- rock-salt MgSe [Fm-3m]: r²SCAN+rVV10 lattice thermal conductivity along a at 300 K by the Boltzmann equation in r2SCAN 12.15 W/(m K), lattice thermal conductivity along b at 300 K by the Boltzmann equation in r2SCAN 12.15 W/(m K), lattice thermal conductivity along c at 300 K by the Boltzmann equation in r2SCAN 12.15 W/(m K), free path beyond which half of the heat is carried at 300 K by the Boltzmann equation in r2SCAN 105.4 nm, mean lattice thermal conductivity with one isotope of each element at 300 K by the Boltzmann equation in r2SCAN 12.58 W/(m K), share of the heat-carrying phonons' scattering that is by four-phonon collisions at 300 K by the Boltzmann equation in r2SCAN 19.4 %